Simulation summary

With HSE06, we obtain for InZnYO4 (R3m) a calculated min. direct gap of 3.41 eV, a crystallographic density Dx of 5.82 g/cm^3 and an energy relative to competing phases of 55 meV/atom.
Calculations on Cu2YLaTe4 (P-3m1) with HSEsol yield a calculated min. direct gap of 1.19 eV and a crystallographic density Dx of 6.31 g/cm^3.